HfZr2NbO8 [Pmm2, #25] by PBE -> density ρ 7.149 g/cm3, avg. NN distance rNN 2.065 Å, unit-cell parameter a 3.600 Å, unit-cell parameter b 3.600 Å, unit-cell edge length c 10.43 Å, average Nb-site bond length (4 nearest neighbors) 2.047 Å
Ti4CN3 [C2/m, #12], -0.8% axial strain in the [100] direction by PET-MAD-S 1.6 (machine-learned potential) -> mean atomic volume 9.7 Å³/atom
SiSn [Pmma], -3% uniaxial strain along [010] by PBE -> ΔE vs. the undeformed cell 7.951 meV per atom, axial stress under uniaxial loading (tensile positive) -2.991 GPa
Ca6BiPbN2 [Fm-3m] by PET-OMat-S (machine-learned potential) -> mean atomic volume 23.8 Å³/atom
Pb3Zr2TiO9 [Amm2, #38] by LAK -> computed electronic band gap 3.23 eV
10H-SiC [P3m1], -1% uniaxial strain along [0001] by GFN1-xTB (tight binding) -> directional harmonic mean hole mass ⟨1/mh*⟩⁻¹ 0.901 mₑ, ΔE vs. the undeformed cell 1.520 meV per atom, axial stress under uniaxial loading (tensile positive) -4.318 GPa; vs measured: unstrained SiC (6H, P63mc): hole mass 1 m_e (single overall value)
β-GaS [P63/mmc], started as P63/mmc by HSE06@PBE -> computed electronic band gap 2.33 eV; vs measured: band gap 2.53 eV
TaNbCo6 [P4/mmm] by SevenNet-0 (machine-learned potential) -> K0 225 GPa
Ge2TeSe [R3m] by PBEsol -> computed electronic band gap 0.41 eV
In2Ge2O5 [P-3m1] by rVV10 -> mean atomic volume 14.0 Å³/atom
NiO [R-3m, #166], +2% axial strain in the [11-20] direction by PBEsol -> mean transverse strain ε_trans -0.747 %
NaBi3 [Pm-3m, #221] by MACE-MPA-0 (machine-learned potential) -> K0 42 GPa